First-principles data

## 4H-SiC (space group P63mc), Au on C's site, 4H polytype, hexagonal (h) C site, charge +3, no free-carrier scattering, 1e20 defects/cm³, averaged over directions
r2SCAN + T-matrix and Boltzmann transport results
remark: this method missed its lab check on dopants that give free carriers; the defect's scattering is probably a little low
lattice thermal conductivity suppression (1 − κL/κL,0) at 300 K: 70 %
increase in inverse thermal conductivity at 300 K: 5.4 m K/kW